formula, space group, theory, E_f [eV/atom]
BrGaI2V, "Cmcm, no. 63", r2SCAN+rVV10, -0.66
Bi2Ga6KRh4Ru4, "P4/mmm, no. 123", DFT-r2SCAN, -0.41
Bi2MgTe4, C2/m, r2SCAN+rVV10, -0.46
Al2Os2Si, "P4/mmm, no. 123", DFT-r2SCAN, -0.53
Cd2S4Si, "Fd-3m, no. 227", r2SCAN+rVV10, -0.65
MnRh2B, Pnma, DFT-r2SCAN, -0.42
1T-HfTe2, P-3m1, r2SCAN+rVV10, -0.98
Be2CdTe4Zn, "Pmn21, no. 31", r2SCAN+rVV10, -0.46
KGdO2, R-3m, DFT-r2SCAN, -2.92
BaMg5Ge3, Cmcm, DFT-r2SCAN, -0.42
Cu2La3Sb4, "I-42d, no. 122", DFT-r2SCAN, -1.02
Al6C5, "C2/m, no. 12", DFT-r2SCAN, -0.08
N2Ti3, "C2/m, no. 12", DFT-r2SCAN, -1.67
Mo3S4Zn, "P1, no. 1", DFT-r2SCAN, -0.78
Al5Mn7Ni8, "P4/mmm, no. 123", DFT-r2SCAN, -0.41
KZr2N3, I4/mmm, DFT-r2SCAN, -1.54
ScMo3N6, P63/mcm, DFT-r2SCAN, -0.90
hafnium carbodiimide, "Pbcn, no. 60", DFT-r2SCAN, -0.63
Ag6As4O13F, Cm, DFT-r2SCAN, -0.91
CuS14TlZn12, "P1, no. 1", r2SCANh, -0.91
AlAu2Hf, "Fm-3m, no. 225", DFT-r2SCAN, -0.52
Ir3Si2, P-6m2, DFT-r2SCAN, -0.18
Al8BeCo3O16, "P63mc, no. 186", r2SCAN+U, -2.95
Rh3Sc4Sn, "P4/mmm, no. 123", DFT-r2SCAN, -0.94